Simulation summary

Fe3(SO4)2(OH)5·2H2O (P1); r2SCAN+U+rVV10; elastic constant (C44) 38.7 GPa; elastic constant (C55) 32.8 GPa; elastic constant (C66) 43.0 GPa; elastic constant (C14) -1.8 GPa; elastic constant (C15) -14.6 GPa; elastic constant (C16) -16.8 GPa